| Crystal | Method | Remark | Hirshfeld charge on Ru in the product [e] |
|---|---|---|---|
| oxidative addition Ru(C6H6)(g) + SiHCl3(g) → RuH(SiCl3)(C6H6)(g) | ωB97X-D3(BJ) | an atom bridges the metal and another atom in the product | 0.17 |